DFT results

At the r2SCAN+rVV10 level, monoclinic La2MnScSe6 in P2_1/c shows an atomic volume of 25 Å³ per atom.